{"compound": "cubic PdCr3N", "space_group": "Pm-3m", "method": "PBEsol", "density of states within about 0.4 eV of the Fermi level [states/eV per atom]": 1.281, "highest zone-centre vibration of the computed cell [cm⁻¹]": 691.2}
{"compound": "tetragonal GaMoAs", "space_group": "P4/nmm", "system": "cell parameters taken from TaGaAs", "method": "HSE12s", "density of states within about 0.2 eV of the Fermi level [states/eV per atom]": 0.067}
{"compound": "Cu2InAlSe4", "space_group": "I-4", "system": "+1.5% biaxial strain in the (001) plane", "method": "SevenNet-l3i5+D3(BJ) (machine-learned potential)", "energy relative to the unstrained cell [meV/atom]": 1.896, "mean in-plane stress, positive in tension [GPa]": 0.882}
{"compound": "Ti2CSb", "space_group": "P63/mmc", "method": "LAK", "remark": "doubtful: it includes the strain energy of another functional's geometry", "formation energy [eV per atom]": -0.7}
{"compound": "hexagonal MoW3N4", "space_group": "P-6m2", "method": "PET-OMAD-S (machine-learned potential)", "formation energy [eV per atom]": -0.4}
{"compound": "rhombohedral Al4C3", "space_group": "R-3m", "system": "+2% biaxial strain in the (10-10) plane", "method": "DD-r²SCANH", "computed smallest direct gap [eV]": 3.062}
{"compound": "tetragonal AlZn3Pd4", "space_group": "I4/mmm", "method": "LDA", "density of states within about 0.2 eV of the Fermi level [states/eV per atom]": 0.325}
{"compound": "β-Ga2Se3", "system": "+4.5% (010) biaxial strain", "method": "PBEsol", "remark": "without LO-TO splitting", "highest zone-center phonon [cm⁻¹]": 269}
{"compound": "CuPb2As3", "space_group": "Cc", "method": "PET-MAD-S 1.6 (machine-learned potential)", "lowest optical phonon at the zone centre (negative if imaginary) [cm⁻¹]": 36.76}
{"compound": "orthorhombic RuZrK2O6", "space_group": "Amm2", "method": "MACE-MPA-0 (machine-learned potential)", "shear modulus (Hill average) [GPa]": 27.68, "Young's modulus (Hill average) [GPa]": 70.16, "Poisson's ratio (Hill average)": 0.267, "longitudinal speed of sound in a polycrystal [km/s]": 4.865, "transverse speed of sound in a polycrystal [km/s]": 2.742, "elastic Debye temperature [K]": 356.5}
{"compound": "tetragonal W7Nb", "space_group": "P4/mmm", "method": "r2SCAN", "density [g/cm³]": 17.78, "mean distance to the nearest neighbour [Å]": 2.752, "lattice constant a [Å]": 4.496, "lattice constant c [Å]": 6.376, "mean distance from the Nb site to its 8 nearest neighbours [Å]": 2.763}
{"compound": "tetragonal Zr2SiSb3", "space_group": "P-4m2", "method": "r2SCAN", "phonon-limited resistivity at 300 K [μΩ cm]": 28}